{"compound": "SiSbTe3", "space_group": "P1, No. 1", "method": "vdW-DF-cx", "remark": "doubtful: it includes the strain energy of another functional's geometry", "energy relative to the Cm order with 33% unlike pairs [meV/atom]": 0.959}
{"compound": "In3NAsSb", "space_group": "Cm, No. 8", "method": "SevenNet-0 (machine-learned potential)", "energy relative to the Cm order with 33% unlike pairs [meV/atom]": 0.368}